{"compound": "orthorhombic PtCoFeV", "space_group": "No. 47", "method": "WC", "remark": "doubtful", "net magnetic moment [μB per atom]": 0.44}
{"compound": "tetragonal NiCa₂N₂", "space_group": "No. 139", "method": "HSE06", "net magnetic moment [μB per atom]": 0.00}
{"compound": "VCo5Ga6", "space_group": "Immm", "system": "+3% biaxial strain in the (010) plane", "method": "r²SCAN", "net magnetic moment [μB per atom]": 0.39}
{"compound": "URh2Si2", "space_group": "I4/mmm", "system": "+2.4% biaxial strain in the (110) plane", "method": "HSE06", "net magnetic moment [μB per atom]": 0.00}
{"compound": "monoclinic RuCuSr₃O₆", "space_group": "No. 15", "method": "r²SCAN", "net magnetic moment [μB per atom]": 0.23}
{"compound": "cubic GaMnIrFe", "space_group": "No. 216", "method": "TM", "net magnetic moment [μB per atom]": 1.51}
{"compound": "rhombohedral Co₃FeSc₂", "space_group": "No. 166", "system": "-1.6% equibiaxial strain in (0001)", "method": "WC", "net magnetic moment [μB per atom]": 0.41}
{"compound": "Co3CuAl4", "space_group": "P3m1", "method": "rVV10", "net magnetic moment [μB per atom]": 0.42}
{"compound": "SrCoPdO6", "space_group": "P-31m", "method": "r²SCAN", "remark": "doubtful: a missing or small moment may come from starting with too little spin, or none", "net magnetic moment [μB per atom]": 0.23}
{"compound": "cubic VBaS₃", "space_group": "No. 221", "system": "at p = 4 GPa", "method": "LDA", "remark": "doubtful", "net magnetic moment [μB per atom]": 0.06}
{"compound": "MgFeSn", "space_group": "P4/nmm", "system": "spins up-down-up-down", "method": "TM", "net magnetic moment [μB per atom]": 0.00}
{"compound": "monoclinic Mn₃AsCl₂Br", "space_group": "No. 6", "method": "r²SCAN", "net magnetic moment [μB per atom]": 2.11}
{"compound": "cubic MoRb₄S₄", "space_group": "No. 215", "system": "shear strain of +3.6% between the [110] and [001] directions", "method": "rSCAN", "net magnetic moment [μB per atom]": 0.22}
{"compound": "Pr2Fe2O3Se2", "space_group": "I4/mmm", "method": "r²SCAN", "net magnetic moment [μB per atom]": 1.33}
{"compound": "Pt5NiAg4", "space_group": "P4/mmm", "method": "PBEsol", "net magnetic moment [μB per atom]": 0.14}
{"compound": "tetragonal Co₃Cr₂", "space_group": "No. 139", "system": "at p = 10 GPa", "method": "PBEsol", "remark": "doubtful", "net magnetic moment [μB per atom]": 0.06}